Simulation summary

- SnTe2O6 (P2_1/c): r2SCAN+rVV10 density 5.52 g/cm³, decomposition energy ΔEd (compound minus competing phases) 34 meV/atom, cohesive energy of the solid 4.19 eV atom⁻¹
- Nb3TeIBr3Cl3 (P3m1): r2SCAN, static, by perturbation theory max. static d_eff (all polarizations parallel) 119.26 pm/V, static powder d_eff 48.58 pm/V
- terbium indium germanide Tb2InGe2 (P4/mbm), (310) surface: r²SCAN E_surf 0.91 J/m^2
- calcium yttrium telluride CaYTe2 (P-3m1), start: r²SCAN: G₀W₀@r2SCAN τe at 2 eV (G₀W₀) 4.1 fs, hot-electron inelastic mean free path at 2 eV calculated with G0W0 1.2 nm, hot-electron inelastic mean free path at 5 eV calculated with G0W0 0.8 nm
- YZnAl (P63/mmc), (11-28) surface: r²SCAN E_surf 1.31 J/m^2
- (001) ZrPo3 surface (P2_1/m): r2SCAN+rVV10 E_surf 0.20 J/m^2
- Ca5Si2N6 (C2/m), temperature: 300: Boltzmann equation in r2SCAN average relative linewidth ⟨Γ/ω⟩ at 300 K from the r2SCAN phonon Boltzmann equation 3.13 %, fraction of the phonon thermal conductivity carried by interband tunneling at 300 K (r2SCAN BTE) 29.18 %
- CdGe2Se (Pmm2): HSE06 volume 25.9 Å³ per atom